Simulation summary

Calculations on a substitutional K impurity at the Ga site (K_Ga) in monoclinic GaAl₇N₈ (Cm) (alloy with ordered site occupancies) with DFT (r2SCAN) yield a unpaired electrons (charge -1) of 1 and a unpaired electrons (charge -2) of 0.0.